{"compound": "ordered Ta0.5Nb0.5S2", "space_group": "No. 164", "method": "PBE+D3(BJ)", "computed band-gap energy [eV]": 0.00}
{"compound": "ordered Hf0.25Zr0.75O2", "space_group": "No. 115", "system": "+0.8% (001) biaxial strain", "method": "rev-vdW-DF2", "computed band-gap energy [eV]": 3.94}
{"compound": "sinoite (disilicon dinitride oxide)", "system": "-3.6% (010) biaxial strain", "method": "GGA-PBE", "computed band-gap energy [eV]": 5.46}
{"compound": "oldhamite (calcium sulphide)", "experimental value": "band gap = 4.4 eV", "method": "GW (G0W0 from PBE)", "computed band-gap energy [eV]": 4.13}
{"compound": "β-molybdenum disilicide", "space_group": "No. 180", "method": "GGA-PBEsol", "remark": "doubtful: the gap is so narrow that the bands may be crossed or inverted", "computed band-gap energy [eV]": 0.04}
{"compound": "Cd2K4CS2", "space_group": "No. 123", "system": "1 GPa", "method": "GGA-PBE", "computed band-gap energy [eV]": 0.00}
{"compound": "La2Na2Si3O10", "space_group": "No. 139", "method": "r2SCAN+D3(BJ)", "computed band-gap energy [eV]": 3.40}
{"compound": "Sc-Nb-Ni compound ScNbNi2", "space_group": "No. 6", "system": "-1.2% uniaxial strain parallel to [100]", "method": "GGA-PBEsol", "computed band-gap energy [eV]": 0.00}
{"compound": "magnesium cadmium zinc oxide (MgCdZn2O4)", "space_group": "No. 38", "method": "GW (G0W0 from PBEsol)", "computed band-gap energy [eV]": 1.61}
{"compound": "Al4SbPS3", "space_group": "No. 187", "system": "4 GPa", "method": "r2SCAN+D4", "computed band-gap energy [eV]": 0.00}
{"compound": "AlGaNAs", "space_group": "No. 156", "method": "HSE", "computed band-gap energy [eV]": 0.00}
{"compound": "TaLa2AsO8", "space_group": "No. 8", "system": "-3% (001) biaxial strain", "method": "HSE06@PBE", "computed band-gap energy [eV]": 4.32}